* SeS2 in C2: r²SCAN+rVV10 V/N 25 Å³/atom
* Mn-Co-Al compound MnCoAl2 in R-3m: DFT-r2SCAN V/N 12 Å³/atom